DFT results

compound, symmetry, system, functional, remark, result
zinc-blende ZnSe, F-43m, "P on Zn's site, with the pure elements as reservoirs", rev-vdW-DF2 with HSE06 band edges, not checked against measurements, defect formation energy at mid-gap 3.06 eV; favored charge state for the Fermi level at the gap center 1 e
Si (silicon), -, "iridium substitutional (Ir_Si), μi = μi(pure element) for every species", HSE, a hybrid suits this metal reservoir poorly; not checked against measurements, "defect formation energy at mid-gap 0.63 eV; favored charge state for the Fermi level at the gap center 0.00 e; E_f(q = +1, EF = E_VBM) 0.08 eV; E_f(q = 0, EF = E_VBM) 0.63 eV"